B3 aluminum arsenide, Bi_{As} center / r²SCAN (remark: this charge state isn't settled) / nearest-neighbour Bi–Al distance, charge state +1: 2.66 Å / off-center distance of the Bi dopant, charge state +1: 0.07 Å